DFT results

formula	symmetry	functional	result
RhCr₁₂Ba₁₇S₃₆(101̄)	P1	r2SCAN	surface energy per unit area 0.63 J/m²
Au₃RhBa₆(111̄)	P2₁/c	r2SCAN	workfunction 2.27 eV